formula	space group	case	method	remark	result
ZnLa$_3$O$_6$	Cmc2$_1$	neutral Zn-on-La antisite (site 1 of 2), 40-atom cell, from the pure elements	BEEF-vdW	doubtful: it includes the strain energy of another functional's geometry	E$_f$ 8.45 eV
Cr$_2$Mo$_3$W$_3$N$_8$	P3m1	N-site C (site 8 of 8), 12.5% C	rev-vdW-DF2	-	near-Fermi-level density of states (DOS, window half-width ≈ 0.4 eV) 0.466 states/eV per atom
Sr$_2$OPo	P4/nmm	neutral missing Sr atom (10-fold site), 32-atom cell, from the pure elements	DFT-r2SCAN	-	E$_f$ 5.87 eV
TaNb2Mo2Si10	Fmmm	neutral Ta-on-Nb antisite, 45-atom cell, from the pure elements	vdW-DF3-opt1	doubtful: it includes the strain energy of another functional's geometry	E$_f$ 0.19 eV